Ge(110), with one H on each top Ge atom, after adsorbing 17.7 O per nm² (1.36 nm² cell) was studied in r²SCAN+rVV10 (remark: a rebuilt layer, which a real surface needn't reach; this method missed its lab check on level shifts), where its shift of the vacuum level from the unmodified surface, relative to the potential deep in the slab equals 1.98 eV.
the reconstructed fluorinated monoclinic ZrO2(-111) surface bearing F, after replacement of 3.0 O atoms per nm² with 2 F each (periodic surface cell, 1.33 nm² in area) was studied in RPBE//r²SCAN+rVV10 (remark: a rebuilt layer, which a real surface needn't reach), where its shift of the vacuum level from the unmodified surface, relative to the potential deep in the slab equals -0.14 eV.
Within HSE06//r²SCAN+rVV10, initially bare GaN(10-10), after replacing 2 N by 3 O at 4.1 places per nm² (periodic surface cell, 0.99 nm² in area) is found to have a shift of the vacuum level from the unmodified surface, relative to the potential deep in the slab of 1.37 eV.